First-principles data

hydroxylated monoclinic HfO2(-111), with 2.3 terminal OH and 2.3 bridging OH per nm², surface O atom (bonded to 3 Hf, and to W of the adsorbate; 1.0 Å below the adsorbate-free surface's top heavy atom) beside the adsorbed product of the step O-H* + WCl5 → O-WCl4* + HCl, coverage 0.76 per nm²; r²SCAN on r²SCAN+rVV10 geometries (remark: the product may have lower forms); Bader charge of O (ground state) -1.33 e; Bader charge of O (with the core hole, counting its charge) -0.83 e